DFT results

Task: estimate the rev-vdW-DF2 on r2SCAN+rVV10 geometries result for one H2 molecule in SiO2 in the amorphous state (bottleneck of one cell, ring = 9 Si + 9 O, d(bottleneck center–nearest atom) = 2.25 Å in the unperturbed host, guest–host d_min = 2.18 Å for H···O) (remark: not checked against measurements; a learned potential made the glass).
Answer: permeation barrier (highest point on the lowest-barrier path through the glass, relative to the free gas) 0.37 eV and bottleneck energy of the easiest diffusion path through the glass, relative to the most stable site 0.51 eV